Computed values

* Hf6ZrTiN2 (space group Fm-3m): r2SCAN+D3(BJ) formation energy from the elements -0.78 eV atom⁻¹
* Sr6PtNi (space group P-31c), Ir substituting for Pt, 1 in 4: r2SCAN substitution energy 1.58 eV
* Ge4S6TeSe, sheet: HSE12 (remark: doubtful: this k-mesh is coarse for a metal) vacuum work function 5.44 eV
* Ti3Fe2Pd (space group P4/mmm): EAM (force field) Voigt–Reuss–Hill shear modulus 38.73 GPa, polycrystalline Young's modulus (Hill) 106.1 GPa, elastic stiffness constant C11 165.4 GPa, elastic stiffness constant C12 116.7 GPa, elastic stiffness constant C13 131.8 GPa, elastic stiffness constant C33 140.3 GPa
* WHfTe3S (space group Cm): HSE06 (remark: doubtful: it includes the strain energy of another functional's geometry) formation energy from the elements -0.50 eV atom⁻¹
* GaAl5P6 (space group R3): HSE06 theoretical largest eigenvalue gap in the neighborhood of the Fermi level 2.553 eV, theoretical energy gap between occupied and unoccupied states 2.553 eV
* VMoPt4Si6 (space group Pm), neutral vanadium on the platinum site (site 3 of 4), 24-atom supercell: r2SCAN DOS near EF (about ±0.4 eV) 0.313 states/eV per atom
* ZrNi5As (space group P4/mmm), neutral nickel vacancy defect (12-fold site), 28-atom supercell: r2SCAN mean radial shift ⟨Δr⟩ of the defect's first neighbours (negative if inward) -0.001 Å, maximum displacement of a host atom from its unrelaxed position 0.069 Å
* AlB2-type ScB2, chlorine atom occupying a boron lattice site, 1 out of 16: r2SCAN+SOC substitution energy 3.08 eV
* Sc2AgAl2 (space group P4/mbm), gold atom occupying a silver lattice site, 1 out of 6: HSE06 DOS near EF (about ±0.4 eV) 0.503 states/eV per atom
* Y2NiGe3 (space group P6/mmm), iron atom occupying a nickel lattice site, 1 out of 4: r2SCAN DOS near EF (about ±0.4 eV) 0.381 states/eV per atom, spin polarization around the Fermi energy -10.47 %, maximum local spin moment 2.191 μ_B
* IrCoNi2Al4 (space group R-3m), neutral Ir vacancy, 32-atom cell: r2SCAN maximum displacement of a host atom from its unrelaxed position 0.085 Å
* Fe2AgS3 (space group P21/c), (010) face, thickness t = 9.2 Å: HSE06 (remark: doubtful) vacuum work function 5.85 eV
* Ga6AlAs7 (space group I-4m2), mercury atom occupying a gallium lattice site (site 3 of 3), 8.33% Hg substitution: r2SCAN lattice parameter a 4.007 Å, unit cell dimension c 40.29 Å, ⟨dNN⟩ (dopant site, 4-fold coordination) 2.607 Å, relative change in mean atomic volume 1.451 %
* FeCoNi3 (space group I4mm), (110) face, thickness t = 6.9 Å: LDA vacuum work function 5.05 eV
* SiO2 (space group P1): revTPSS median optical transition energy E_med 13.51 eV